rev-vdW-DF2 run on amorphous SiO2 with 4.1 OH per nm², band of the O-C stretch of CH3 bonded to O (the 2nd highest in wavenumber of 3 such; one mode per cell) at the reacting site before the step O-H* + O-Hf(OMe)3* → (O)2Hf(OMe)2* + MeOH (earlier: Hf(OMe)4 monomer binds at O-H and loses OMe as MeOH), 1.5 nm² cell (remark: not checked against measurements; one small patch, and a learned potential made the glass) finished: infrared intensity (per cell, field normal to the surface) = 35 km/mol